Computed values

crystal & symmetry & functional & result \\
\hline
monoclinic intermetallic NiAuZn$_3$ & P2$_1$/m & r2SCAN meta-GGA & resistivity–mean free path product along the worst axis 16.0 ×10⁻¹⁶ Ω m² \\
rhombohedral intermetallic Ba$_2$Pd$_2$Al & R-3m & r2SCAN+rVV10 & resistivity–mean free path product along the worst axis 61.0 ×10⁻¹⁶ Ω m²; spin polarization of the current 10 % \\
monoclinic Na$_2$Cr$_2$VTe$_6$ (sodium chromium vanadium telluride) & C2/m & r2SCAN+rVV10 & resistivity–mean free path product along the worst axis 642 ×10⁻¹⁶ Ω m²; spin polarization of the current 1 % \\
orthorhombic intermetallic Sm$_2$Tl & Pmmn & r2SCAN meta-GGA & resistivity–mean free path product along the worst axis 46.8 ×10⁻¹⁶ Ω m²; spin polarization of the current 26 % \\
monoclinic Ca$_2$UHfN$_4$ (calcium uranium hafnium nitride) & P2/m & r2SCAN meta-GGA & resistivity–mean free path product along the worst axis 45.8 ×10⁻¹⁶ Ω m²; spin polarization of the current 13 % \\
rhombohedral intermetallic Y$_4$CuZn$_2$Al & R-3m & r2SCAN meta-GGA & resistivity–mean free path product along the worst axis 16.6 ×10⁻¹⁶ Ω m² \\
monoclinic TiNb$_2$C$_2$ (titanium niobium carbide) & C2/c & r2SCAN meta-GGA & resistivity–mean free path product along the worst axis 24.6 ×10⁻¹⁶ Ω m² \\
trigonal Sc$_9$Mg$_3$O$_2$ (scandium magnesium oxide) & P-3m1 & r2SCAN meta-GGA & resistivity–mean free path product along the worst axis 33.0 ×10⁻¹⁶ Ω m²; spin polarization of the current 7 % \\
Sr6PdCu & R-3 & r2SCAN meta-GGA & resistivity–mean free path product along the worst axis 40.5 ×10⁻¹⁶ Ω m²; spin polarization of the current 4 % \\
tetragonal intermetallic Hf$_2$Ni$_9$Cu & P4/mmm & r2SCAN meta-GGA & resistivity–mean free path product along the worst axis 41.1 ×10⁻¹⁶ Ω m²; spin polarization of the current 6 % \\
Ca2Pd5Au5 & Pmmm & r2SCAN meta-GGA & resistivity–mean free path product along the worst axis 22.7 ×10⁻¹⁶ Ω m² \\
orthorhombic intermetallic Fe$_3$Co$_2$Pt$_3$ & Immm & r2SCAN meta-GGA & resistivity–mean free path product along the worst axis 14.4 ×10⁻¹⁶ Ω m²; spin polarization of the current 52 % \\
orthorhombic intermetallic Y$_2$InBi & Cmcm & r2SCAN+rVV10 & resistivity–mean free path product along the worst axis 79.9 ×10⁻¹⁶ Ω m² \\
hexagonal Pd$_2$HfSb (palladium hafnium antimonide) & P6$_3$/mmc & r2SCAN meta-GGA & resistivity–mean free path product along the worst axis 37.5 ×10⁻¹⁶ Ω m² \\
orthorhombic ErCuP$_2$ (erbium copper phosphide) & Pnma & r2SCAN meta-GGA & resistivity–mean free path product along the worst axis 286 ×10⁻¹⁶ Ω m² \\
rhombohedral intermetallic Mg$_6$RhGa$_{12}$ & R-3 & r2SCAN meta-GGA & resistivity–mean free path product along the worst axis 19.0 ×10⁻¹⁶ Ω m² \\
orthorhombic LaRh$_3$SnB (lanthanum rhodium tin boride) & Cmcm & r2SCAN meta-GGA & resistivity–mean free path product along the worst axis 45.3 ×10⁻¹⁶ Ω m² \\
tetragonal intermetallic VMn$_2$Ru$_3$ & P4/mmm & r2SCAN meta-GGA & resistivity–mean free path product along the worst axis 50.1 ×10⁻¹⁶ Ω m² \\
BaSr2SnN & P4/mmm & r2SCAN+rVV10 & resistivity–mean free path product along the worst axis 25.3 ×10⁻¹⁶ Ω m²; spin polarization of the current -35 % \\
Hf3As2 & Pnma & r2SCAN meta-GGA & resistivity–mean free path product along the worst axis 37.9 ×10⁻¹⁶ Ω m² \\
orthorhombic intermetallic Cs$_3$GaSn$_4$ & Pmmn & r2SCAN meta-GGA & resistivity–mean free path product along the worst axis 586 ×10⁻¹⁶ Ω m² \\
rhombohedral BaHf$_4$Se$_8$ (barium hafnium selenide) & R-3m & r2SCAN+rVV10 & resistivity–mean free path product along the worst axis 412 ×10⁻¹⁶ Ω m² \\
orthorhombic intermetallic Y$_6$AgGa$_5$ & Cmmm & r2SCAN meta-GGA & resistivity–mean free path product along the worst axis 30.7 ×10⁻¹⁶ Ω m² \\
orthorhombic Sc$_2$As (scandium arsenide) & Pnma & r2SCAN meta-GGA & resistivity–mean free path product along the worst axis 54.3 ×10⁻¹⁶ Ω m²; spin polarization of the current 61 % \\